DFT results

SevenNet-0 (machine-learned potential) predicts that Au2CuSn (R3m) has an elastic constant C44 of 5.01 GPa, a Poisson's ratio (Hill average) of 0.474, a longitudinal speed of sound in a polycrystal of 2.798 km/s, a transverse speed of sound in a polycrystal of 0.619 km/s and an elastic Debye temperature of 78.04 K. GGA-PBEsol predicts that ordered Sn<sub>0.125</sub>Si<sub>0.875</sub> (#115) has a volume of 22 Å³/atom. r²SCAN gives ordered SrCoGe<sub>0.5</sub>Si<sub>0.5</sub> (#99) (fixed Sr<sub>2</sub>Rh<sub>2</sub>GeSi cell) a density of states within about 0.2 eV of the Fermi level of 0.914 states/eV per atom. LDA (VWN) gives CrPt12Zn3 (P4/mmm) (-0.5% biaxial strain in the (001) plane) a density of states within about 0.4 eV of the Fermi level of 0.844 states/eV per atom, a spin polarisation near the Fermi level of 17.01 % and a largest spin moment on one atom of 2.187 μB.